DFT results

r2SCANh gives orthorhombic GeSO₄ (space group Pnma, no. 62) a formation energy of -1.35 eV per atom.

r2SCAN+U+rVV10 predicts that monoclinic MoPoCl₂ (space group Cm, no. 8) has a formation energy of -0.77 eV per atom.

DFT-PBE gives trigonal NiMnTeO₆ (space group P312, no. 149) a formation energy of -1.09 eV per atom.

r2SCAN+U predicts that orthorhombic SrFe₂O₄ (space group Ama2, no. 40) has a formation energy of -2.13 eV per atom.

DFT-PBE gives half-Heusler HfCoSb a formation energy of -0.69 eV per atom.

DFT (r2SCAN) predicts that EuTa4C4N (space group R3m) has a formation energy of -0.75 eV per atom.

DFT-PBE predicts that hexagonal Li₃EuAg₂ (space group P6/mmm, no. 191) has a formation energy of -0.21 eV per atom.

r2SCAN+rVV10 predicts that monoclinic SrCaCu₄S₄ (space group P2₁/m, no. 11) has a formation energy of -1.10 eV per atom.